Calculated properties

We ran B3LYP-D4/C-PCM with 12 explicit outer waters on the neutral complex [MoO2(O2)(H2O)2] in water (roughly trigonal prismatic, singlet, ligand bound by 2 O; ligand, in any protonation state: peroxide) and found that its mean Mo–O_ligand bond distance is 1.943 Å, its average Mo–O(oxo) bond length is 1.732 Å, its average Mo–O distance to the coordinated water molecules is 2.161 Å, its number of hydrogen bonds donated to outer-sphere water molecules is 4 and its number of HOH···solute hydrogen bonds from the outer waters is 3.